We ran PBEsol on In2Ga2PN2Sb (space group C2, no. 5) (superlattice period 1 + 1) and found that its atomic volume is 19 Å^3/atom.
When purple plague (AuAl2) (space group Fm-3m, no. 225) is calculated with LDA, the N(E) within ~0.4 eV of E_F is 0.299 states/eV per atom.
We ran r2SCAN on Nb2Mo2C3 (space group R-3m) (2 + 2 superlattice) and found that its N(E) within ~0.4 eV of E_F is 0.440 states/eV per atom.
We ran N12 on Pd2NiPtSi2 (space group Pmm2) (3 + 3 superlattice) and found that its formation energy is -0.8 eV per atom.
We ran HSE12s on rock-salt ZnS (space group Fm-3m) and found that its calculated bandgap is 0.9 eV. Experiment gives ZnS (phase not stated) a band gap of 3.54 eV (bulk).
When CuInSeS (space group Pmm2, no. 25) (superlattice period 1 + 1) is calculated with BEEF-vdW, the G_VRH is 21.66 GPa, the Hill Young's modulus E_H is 57.34 GPa, the highest zone-center phonon frequency of the computed cell is 258.7 1/cm, the Poisson's ratio ν_H in the Hill approximation is 0.324, the polycrystalline P-wave velocity is 4.086 km/s and the shear sound speed (polycrystalline) is 2.087 km/s.
When ordered PdAl0.5Ga0.5 (space group P4/mmm, no. 123) (superlattice period 1 + 1) is calculated with r2SCAN, the elastic Debye temperature θ_D is 299.8 K.
We ran r2SCAN on cubic boron arsenide (space group F-43m, no. 216) and found that its lowest photon energy hν with α ≥ 10 μm⁻¹ is 3.555 eV, its 589 nm reflectivity is 28.08 %, its refractive index at 589 nm is 3.254, its k (589 nm) is 0.000, its refractive index at 193 nm is 2.412 and its k (193 nm) is 3.736. As measured, BAs (F-43m) has a refractive index of 3.04 (zincblende, at 908 nm).
When CaRhSiN (space group P4/nmm, no. 129) is calculated with HISS, the calculated bandgap is 0.0 eV.
When HfVTe4 (space group P-3m1) (1 + 1 superlattice) is calculated with rVV10, the atomic volume is 29 Å^3/atom.
We ran HSE06 on Sc4CuAuZnAl (space group R3m, no. 160) (superlattice period 1 + 1) and found that its N(E) within ~0.4 eV of E_F is 0.521 states/eV per atom.
We ran HSE06 on Ba2MoWO8 (space group P2/c) (2 + 2 superlattice) and found that its atomic volume is 17 Å^3/atom.